Computed values

aminated monoclinic HfO2(001) slab with 3.8 NH2 and 3.8 OH per nm², both in bridge sites, surface O atom (bonded to 2 Hf, and to Hf of the adsorbate; accepting an H bond from O; 0.4 Å below the adsorbate-free surface's top heavy atom) beside the adsorbed product of the step N-H* + Hf(NMe2)4 → N-Hf(NMe2)3* + HNMe2, surface coverage 0.95 nm⁻² by r²SCAN ΔSCF on r²SCAN+rVV10 geometries (remark: its lab check passed, but had no case like this; the surface is metastable, as it has a lower form; the product may have lower forms) => core-level O 1s binding energy (from the vacuum level of the adsorbate-free surface, calibrated to one measured line) 534.57 eV, core-level O 1s binding-energy shift (relative to the substrate's own line) -0.14 eV, initial-state part of the O 1s shift (relative to the substrate's own line) -0.14 eV, final-state (screening) part of the O 1s shift (relative to the substrate's own line) 0.00 eV